First-principles data

When Al2Te3 [Cc, no. 9] is calculated with r²SCAN, the volume is 32.7 Å³/atom.

We ran r²SCAN on FeNi12Sn3 [P4/mmm, no. 123] and found that its volume is 12.1 Å³/atom.

When ZrCo7Pd24 [Pm-3m] is calculated with r²SCAN, the volume is 14.5 Å³/atom.

We ran r2SCAN+rVV10 on Tl2Cu2ZrTe4 [C2/m] and found that its volume is 27.4 Å³/atom.